RPBE on rescaled rev-vdW-DF2 geometries run on outward diffusion of H at the Cu(100) surface, the most weakly bound atom of an adsorbed layer of 15.4 H atoms/nm² (9 per cell), with the others left on the surface, from its most stable site 2.15 to 4.3 Å deep to that up to 2.15 Å deep (remark: not checked against measurements; metastable, as a structure with another adatom moved lies lower; the saddle leads to a state with another adatom moved) finished: overall activation barrier E_a (not ZPE-corrected) = 0.20 eV
r²SCAN+rVV10//rev-vdW-DF2 run on SiBr₂Cl_ad → SiBrCl_ad + Br_ad on the (010) facet of ScSi terminated by both Sc and Si (axis lengths c < a < b) (remark: the same calculation in rev-vdW-DF2 missed its lab check; the saddle has no imaginary mode on a rigid slab; the barrier may be too low, as DFT didn't follow the whole path) finished: energy barrier for the surface reaction from the adsorbed initial state = 0.02 eV
DD-r²SCAN run on diamond cubic Si in Fd-3m, pair made of a substitutional tin dopant and a substitutional zinc dopant, μ_tot(q = 0) = 0 μB, μ_tot(q = -1) = 1 μB (remark: from an extrapolated curve; such barriers missed their lab check, and real ones can be far lower) finished: classical electron trapping barrier from configuration-coordinate potential energy curves, defect charge 0 before capture = 1.07 eV
r²SCAN run on amorphous Y₂O₃ with one added Zn atom, total cell charge +1, mean over cells of the lowest-energy site (remark: this method missed its lab check; a learned potential made the glass) finished: shortest interatomic distance from Zn = 1.93 Å
r²SCAN+rVV10 run on single Pb atom on freestanding 1T-HfS₂ monolayer with one S vacancy in the top S layer, at the site where it settles coming from above (remark: the spin state depends on the k-mesh) finished: Hirshfeld spin population of Pb, N↑ − N↓ = 0.01 μ_B, total spin moment of the cell = 2 μ_B
HSE06 on r²SCAN geometries run on amorphous In-Ga-Zn-O (In:Ga:Zn = 1:4:1), O atom (bonded to 2 In and 2 Ga; 3.51 Å from the defect) at interstitial H (charge +1; as a hydroxyl; nearest metals Zn at 2.4 Å, In at 2.7 Å, In at 2.8 Å, Zn at 2.9 Å and Ga at 3.2 Å) (remark: such values missed their lab check; a learned potential made the glass) finished: ¹⁷O NMR quadrupolar coupling parameter C_Q = 1.77 MHz
rev-vdW-DF2 run on a-InGaZnO₄ surface at a coverage of 6.9 OH/nm², band of the bend of OH bonded to Ga (mixed with the bend of OH bonded to two Zn; one mode per cell) at the reacting site before the step O-SiH3* + H2O → O-SiH2(OH)* + H2 (earlier: SiH3(NiPr2) binds at O-H and loses NiPr2 as HNiPr2), A_cell = 1.2 nm² (remark: not checked against measurements; one small patch, and a learned potential made the glass) finished: infrared intensity I_⊥ (per cell, field perpendicular to the surface plane) = 5.6 km/mol
harmonic transition-state theory on r²SCAN+rVV10//rev-vdW-DF2 run on the reaction Rh(MeCp)* + O* → Rh* + cyclo[C(CH3)(O)CHCHCHCH]* on Rh(100) (remark: the same calculation in rev-vdW-DF2 missed its lab check on barriers; a ligand is bound by another atom than usual; an adsorbate's ring lies on the surface, and has nearly left its metal; the saddle is only one stage's, and another may be higher; DFT didn't follow the whole path) finished: log₁₀(k_1/s⁻¹), forward step, per site with θ = 1 for each adsorbed reactant, T = 200 °C = -9.7, log₁₀(k_1/s⁻¹), forward step, per site with θ = 1 for each adsorbed reactant, T = 300 °C = -5.8, log₁₀(k_1/s⁻¹), forward step, per site with θ = 1 for each adsorbed reactant, T = 400 °C = -3.1
LAK on r²SCAN geometries run on amorphous ternary oxide containing gallium and zinc in a mole ratio of 1 to 1, O atom (of those within 4 Å) whose 1s level changes most at an O vacancy holding one H (charge -1; with two electrons trapped on metals) (remark: such values missed their lab check; a learned potential made the glass; some sites may ionize in a larger cell; some sites aren't minima in HSE06; some sites include a lasting rearrangement of the glass) finished: ¹⁷O NMR quadrupolar coupling magnitude abs(C_Q), averaged over 27 sites = 4.27 MHz, smallest magnitude of C_Q = e²qQ/h for ¹⁷O among 27 sites = 1.63 MHz, maximum absolute nuclear quadrupole coupling constant C_Q of oxygen-17 among 27 sites = 6.13 MHz, ¹⁷O C_Q magnitude std. dev. (1σ, 27 sites) = 1.24 MHz, 11-site mean of the magnitude of C_Q = eQV_zz/h for O-17 bound to 2 Ga and 1 Zn = 4.94 MHz, 3-site mean of the magnitude of C_Q = eQV_zz/h for O-17 bound to 2 Ga and 2 Zn = 2.67 MHz
a mean-field microkinetic model on RPBE//rev-vdW-DF2 (worse than guessing on published processes) run on thermal ALD of NiAl on Al/Ni-terminated NiAl(110) from Ni(dmap)2, then AlH(CH3)2, doses: 10 Pa for 2 s then 100 Pa for 10 s, with 5 s purges, dmap: 1-dimethylamino-2-propoxide (remark: this model missed its lab check; growth from the precursor alone may be false; the model has no sink for the precursor's carbon, so any that stays limits growth; saturation is unsure, as dense layers rebuild the surface; no growth of NiAl, with solid C favoured; that may be false, as this functional puts deposition too far uphill) finished: net areal density of Al atoms added per cycle at 100 °C = 0.00 atoms/nm², net areal density of Ni atoms added per cycle at 100 °C = 0.00 atoms/nm², net areal density of Al atoms added per cycle at 200 °C = 0.00 atoms/nm², net areal density of Ni atoms added per cycle at 200 °C = 0.00 atoms/nm², net areal density of Al atoms added per cycle at 300 °C = 0.022 atoms/nm², net areal density of Ni atoms added per cycle at 300 °C = 0.00 atoms/nm²
rev-vdW-DF2 run on H/Ge(110) (H-capped everywhere but the reacting site), band of the Ge-H stretch of GeH bonded to three Ge (one mode per cell) beside the reacting site before the step PH3(g) → PH2* + H* (at two bonded surface atoms (bare Ge and bare Ge)), A_cell = 1.4 nm² finished: harmonic vibrational wavenumber ν̃ = 1924 1/cm
r²SCAN run on amorphous In-Ga-Zn-O (In:Ga:Zn = 2:1:1), In atom (bonded to 5 O; 2.97 Å from the defect) at an O vacancy with one H 2.2 Å away (charge -1; as H on metal; the missing O was bonded to 1 In and 2 Ga; the metals nearest to the vacant site are Ga at 1.0 Å, Ga at 1.8 Å, In at 2.7 Å, In at 3.0 Å and Zn at 3.4 Å) (remark: not checked against measurements; a learned potential made the glass; metals trap two of the electrons, and in HSE06 such forms are almost never as stable as charge +1; without the cell's charged background, about 0.2 eV higher per unit of positive charge; with the core hole its sign may differ) finished: In 1s binding energy shift in the initial-state approximation, relative to the In mean in the pristine film = 0.36 eV, initial-state In 1s core-level binding energy shift relative to the same atom in the defect-free structure = -0.03 eV
binary-encounter-Bethe (BEB) theory on G0W0 levels//ωB97X-D3(BJ) run on gaseous Hf(CF3)Cl3, name: trichloro(trifluoromethyl)hafnium (remark: not checked against measurements) finished: total electron-impact ionization cross section at 100 eV = 18.0 Å², total electron-impact ionization cross section at 200 eV = 14.9 Å², total electron-impact ionization cross section at 500 eV = 9.05 Å², total electron-impact ionization cross section at 1000 eV = 5.58 Å²
HSE06 (relaxed in HSE06) run on self-trapped holes (a peroxide at charge +2) in amorphous In-Zn oxide (In:Zn = 5:1), arithmetic mean over sites at the VB maximum (remark: a learned potential made the glass; not checked against measurements, and a related check on crystals missed) finished: U_eff = -0.90 eV
r²SCAN on r²SCAN+rVV10 geometries run on hydroxylated (010) surface of β-Ga₂O₃ with OH densities of 5.8 nm⁻² (terminal) and 5.8 nm⁻² (bridging), C atom (in C4H10AlO; bonded to 3 H and Al) of the adsorbed product of the step O-H* + AlMe2(OiPr) → O-AlMe(OiPr)* + CH4, adsorption density 0.73 nm⁻² (remark: the product may have lower forms) finished: ground-state Bader charge of C = -0.68 e, Bader charge on core-ionised C, counting the hole's positive charge = -1.32 e, screening electrons gained by the adsorbate with the core hole (Bader count, which overstates charge transfer) = 0.13
DD-PBE0 on HSE06 geometries run on rutile TiO2 in P42/mnm, Mn on Ti's site, charge 0, spin 3/2, about D2h symmetry, nucleus: Ti with 6 O at 1.92 to 2.00 Å, 3.56 Å from the atom with the most spin, mean of 4 alike (remark: not checked against measurements) finished: nuclear quadrupole coupling constant C_Q of ⁴⁷Ti = -20.3 MHz
r²SCAN run on Si_Ti at the Σ5 (210)[001] symmetrical tilt grain boundary in B1 TiN, one impurity atom per 0.80 nm² (remark: not checked against measurements) finished: change in ideal work of separation per segregant atom, Rice-Wang thermodynamic model, segregant at its most favourable site on either fracture surface (negative if embrittling) = -0.68 eV, Δ(2γ_int), solute at its most stable site on either fracture surface = -0.14 J/m2, segregation energy at the free surface for the solute in its preferred site on either fracture surface, zero at a substitutional site in bulk TiN (negative = segregates) = -1.61 eV
ωB97M-V/C-PCM//B3LYP-D4 run on wet-etch scission of the Si-O linkage of the low-k or silane-monolayer model cluster Si(C(CH₃)₃)(OH)₂-OSiH₃ by HF, microsolvated by 3 extra waters, 1 mol/L etchant, associative route (remark: this method missed its lab check; the change with temperature is unreliable) finished: log10 of the pseudo-first-order Eyring rate constant per bond in s⁻¹ at 80 °C and 1 mol/L etchant = -1.4
ωB97M-V/SMD//B3LYP-D4 run on Si-Cl cleavage reaction between the OH⁻ anion and halogen-etched silicon in aqueous media (cluster model: Si(SiH₃)₃-Cl), 3 extra explicit H2O, [etchant] = 1 M, direct route, no adduct (remark: this method missed its lab check) finished: gas-phase electronic contribution to the activation free energy at 25 °C = -67.1 kJ mol⁻¹, continuum solvation correction ΔΔG_solv to the free-energy barrier at 25 °C = 42.2 kJ mol⁻¹, zero-point energy contribution to the Gibbs free energy of activation at 25 °C = 2.8 kJ mol⁻¹, thermal contribution to the activation enthalpy (excluding zero-point energy) at 25 °C = -2.3 kJ mol⁻¹
G0W0@ωB97X-D3(BJ)//ωB97X-D3(BJ) run on gaseous Ru(OH)2, name: dihydroxoruthenium (remark: not checked against measurements) finished: binding energy of occupied level 19, counted from the highest, with levels of like energy grouped = 30.2 eV
r²SCAN run on amorphous ternary oxide containing indium and zinc in a mole ratio of 1 to 3, Zn atom (bonded to 3 O; to 4 O without the defect; 1.55 Å from the defect) at an O vacancy (charge 0; the missing O was bonded to 1 In and 3 Zn; nearest metals Zn at 1.6 Å, Zn at 1.8 Å, Zn at 1.8 Å, In at 2.6 Å and Zn at 3.1 Å) (remark: such values missed their lab check; a learned potential made the glass) finished: zinc-67 quadrupolar coupling C_Q = 13.0 MHz, quadrupole asymmetry parameter η = 0.86
binary-encounter-Bethe (BEB) theory on G0W0 levels//ωB97X-D3(BJ) run on gaseous SiBr(OMe)2, name: bromodimethoxosilicon (remark: not checked against measurements) finished: Maxwellian-averaged ionization rate coefficient at an electron temperature of 2 eV = 4.5e-16 m³/s, Maxwellian-averaged ionization rate coefficient at an electron temperature of 3 eV = 3.5e-15 m³/s, Maxwellian-averaged ionization rate coefficient at an electron temperature of 5 eV = 2.2e-14 m³/s, Maxwellian-averaged ionization rate coefficient at an electron temperature of 10 eV = 1.1e-13 m³/s
r²SCAN+rVV10 on r²SCAN geometries run on hexagonal Ru in P6₃/mmc, cleavage through a sheet of Ga on Ru sites in the (0001) plane, gallium sheet concentration 3.95/nm², equivalent to 1 in every 4 primitive planar cells, neutral supercell, split at an interlayer distance of 2.13 Å (remark: not checked against measurements; r2SCAN probably overstates the clean faces' magnetism) finished: change in rigid work of separation per Ga atom relative to the pure crystal = -1.49 eV, ideal cleavage strength (rigid separation, estimated at the opening where the r2SCAN stress peaks) = 36.4 GPa, relative change in maximum cleavage stress with respect to the pristine crystal, estimated at the separation where the r²SCAN traction peaks = -13.4 %
rev-vdW-DF2 run on NH₃* decomposition to NH₂* + H* over Ir(211) in the presence of coadsorbed ethylcyclopentadienyl (EtCp) at 1.6 nm⁻², lateral cell area: 1.82 nm² finished: stretched N-H bond length in the TS geometry (bond breaking) = 1.57 Å, magnitude of the TS imaginary frequency with the slab atoms held fixed = 967 1/cm, net charge on the adsorbate at the saddle point (Bader partitioning) = -0.12 e, ZPE difference between transition state and initial state = -0.23 eV
LAK on r²SCAN geometries run on amorphous ternary oxide containing indium and zinc in a mole ratio of 2 to 1, O atom (bonded to 3 In; 1.73 Å from the defect) at interstitial H (charge +1; as a hydroxyl; nearest metals In at 2.6 Å, In at 2.7 Å, In at 3.0 Å, In at 3.1 Å and In at 3.1 Å) (remark: such values missed their lab check; a learned potential made the glass; includes a lasting rearrangement of the glass) finished: ¹⁷O NMR quadrupolar coupling parameter C_Q = -2.20 MHz
PW6B95-D3(BJ)//ωB97X-D3(BJ) run on gas-phase abstraction Rh(EtCp)(chd) + Br → Rh(cyclo[CH2CHCHCHCHCH])(EtCp) + HBr, chd: 1,3-cyclohexadiene (remark: the same calculation in ωB97M-V missed its lab check on activation energies; the saddle lies below the separated products) finished: enthalpy barrier at 298 K with respect to the free reactants on the doublet potential energy surface = -33.6 kJ mol⁻¹
HSE06 ΔSCF on r²SCAN+rVV10 geometries run on clean a-HfO₂ slab, surface O atom (bonded to H and 2 Hf; 0.5 Å below the adsorbate-free surface's top heavy atom) beside reacted EtSH (split into C2H5S (on Hf) and H (on O)), adsorption density 0.84 nm⁻² (remark: its lab check passed, but had no case like this; one small patch, and a learned potential made the glass; other products may be lower) finished: binding energy E_b of the oxygen 1s level with respect to the vacuum level of the surface without adsorbates (calibrated to one measured line) = 536.97 eV, O 1s binding energy shift relative to the substrate peak = 1.35 eV
PBEsol ΔSCF on HSE06 geometries run on monoclinic HfO₂(001) slab supported on non-crystalline SiO₂, Hf atom (bonded to 5 O at 1.97 to 2.20 Å; 2.0 Å from the defect's centre; 1.8 Å into the monoclinic HfO2 from the interface) at an O vacancy (charge -2; 3.5 Å into the monoclinic HfO2 from the interface) in a stack (remark: atoms' shifts narrowly missed their lab check; one small model of the interface; the frozen core made Hf's shifts 21% too large in test molecules) finished: ΔE_B(Hf 4f) relative to the average inside defect-free monoclinic HfO₂ = -2.21 eV, Hf 4f binding-energy shift excluding final-state screening, referenced to the average inside monoclinic HfO₂ without the defect = -1.59 eV, Hf 4f final-state shift relative to the mean line of the defect-free monoclinic HfO₂ interior = -0.62 eV
r²SCAN run on Pt at the coincidence interface of Cu(111) with O-terminated α-quartz SiO2(0001), most stable site, one solute atom per 0.66 nm², matched at 4:1 surface cells, rotated by 0°, SiO2 strained by 2.8% and 2.8% (remark: an idealized interface, with no sites tried inside the SiO2) finished: shortest Pt-Cu distance from the solute = 2.52 Å, atoms-in-molecules (AIM) charge of the Pt solute atom = -0.71 e, volume of the Voronoi polyhedron around the Pt solute = 12.1 Å³
RPBE on rescaled r²SCAN geometries run on orthorhombic NiSi in Pnma, N-O pair (N off-centre on a vacant Ni site and O off-centre on a vacant Ni site), MnP-type lattice, 96-site supercell, 2.67 Å apart on sites 3.85 Å apart, with 1 host neighbour(s) in common, N next to 3 Si and 1 Ni, O next to 3 Si (remark: not checked against measurements; may include binding to the vacancies beside the guests; the interaction reaches far, so further shells and periodic images may matter) finished: binding energy (positive for attraction) = 0.595 eV
RPBE run on cluster of 5 Mg atoms on bare CoSi₂(111) ending in Si-Co-Si, no reaction with the surface (remark: the same calculation in r2SCAN+rVV10 missed its lab check; a larger cell may hold a lower, longer shape) finished: total energy difference, heaped or upright configuration minus flat-lying configuration = 0.01 eV
PBEsol + non-self-consistent spin-orbit coupling on rescaled r²SCAN geometries run on hexagonal IrAl₃ in P6₃/mmc (remark: not checked against measurements) finished: bulk ballistic conductance per unit area along [2-1-10] at room temperature = 0.267 ×10¹⁵ S/m²